Computed values

Crystal  Case  Method  Remark  Proportion of the band due to the named motion [%]
hydroxylated α-cristobalite SiO$_2$(101) (single silanols, 4.9 OH/nm²)  band of the antisymmetric Hf-Cl stretch of Cl bonded to Hf (mixed with the torsion of OH bonded to Si; one mode per cell) at the reacting site before the step O-HfCl3* + H2 → O-HfHCl2* + HCl (earlier: HfCl4 binds at O-H and loses Cl as HCl), 1.6 nm² cell  r²SCAN+rVV10  less sure, as it couples to atoms that were held  63